Calculated properties

Q: What does PBE+D3(BJ) give for AlP2N3 [P-6m2]?
A: The density of states within about 0.4 eV of the Fermi level is 0.294 states/eV per atom.

Q: What does PBE give for HfGe2NbO8 [#21] (+2.4% [010] uniaxial strain)?
A: The density of states within about 0.4 eV of the Fermi level is 0.228 states/eV per atom, the energy relative to the unstrained cell is 1.981 meV/atom and the uniaxial stress, positive in tension is 2.294 GPa.